Calculated properties

Q: What does DFT-HSE06 give for a substitutional Se impurity at the Cl site in KO2Cl [Cmcm] (1/8 substitution)?
A: The lattice constant a is 6.212 Å, the lattice constant b is 6.529 Å, the lattice constant c is 7.463 Å, the mean distance from the doped site to its 2 nearest neighbours is 1.677 Å and the change in volume per atom is 0.595 %.